Simulation summary

At the r2SCAN+D3(BJ) level, Au3RbK2Sb2 (R3m) shows an energy of mixing from Rb3Au3Sb2 and K3Au3Sb2 in the R-3m structure of 13.01 meV/atom.